First-principles data

With optB88-vdW//rev-vdW-DF2, we obtain for the reaction C2H5* → CH3* + CH2* on Rh(111) (remark: the same calculation in rev-vdW-DF2 missed its lab check) an E_TS − E_IS, with the adsorbed reactant as initial state of 1.12 eV. Calculations on the reaction CHNH2* → CNH2* + H* on Si-terminated MnP-type RhSi(011) (axes b < a < c) with r2SCAN+rVV10//rev-vdW-DF2 (remark: the same calculation in rev-vdW-DF2 missed its lab check) yield an E_TS − E_IS, with the adsorbed reactant as initial state of 1.59 eV. Calculations on the reaction Si2H6* → 2 SiH3* on Mo(111) with rev-vdW-DF2 (remark: this method missed its lab check; it probably has a faster way to split) yield an E_TS − E_IS, with the adsorbed reactant as initial state of 0.02 eV and an E_TS − E(gas-phase reactant) of -2.00 eV. Calculations on the decomposition step of surface-bound cyclic C(CH2)CCCCHCH to cyclic C(CH)CCCCHCH plus adsorbed H on Ru(10-15) with rev-vdW-DF2 (remark: this method missed its lab check) yield an E_TS − E_IS, with the adsorbed reactant as initial state of 0.64 eV. With r2SCAN+rVV10//rev-vdW-DF2, we obtain for the formation of CH2* and an adsorbed oxygen atom from HCHO* on silicon-terminated C49-type TiSi2(021) (Miller indices for a < c < b) (remark: the same calculation in rev-vdW-DF2 missed its lab check; the surface itself rearranges) an E_TS − E_IS, with the adsorbed reactant as initial state of 0.67 eV. With RPBE//rev-vdW-DF2, we obtain for the reaction cyclo[CH2CH2CH2CHCH]* → cyclo[CH2CH2CHCHCH]* + H* on Si-terminated tetragonal MoSi2(112) an E_TS − E_IS, with the adsorbed reactant as initial state of 0.81 eV and an E_TS − E(gas-phase reactant) of 0.40 eV. Calculations on the reaction CF3* → CF2* + F* on Ir(211) with rev-vdW-DF2 (remark: this method missed its lab check) yield an E_TS − E_IS, with the adsorbed reactant as initial state of 0.06 eV. With r2SCAN+rVV10//rev-vdW-DF2, we obtain for the elementary step CH3C(O)2N* + * → CH3C(O)O* + N* on Cu(111) (remark: the same calculation in rev-vdW-DF2 missed its lab check) an E_TS − E_IS, with the adsorbed reactant as initial state of 0.32 eV.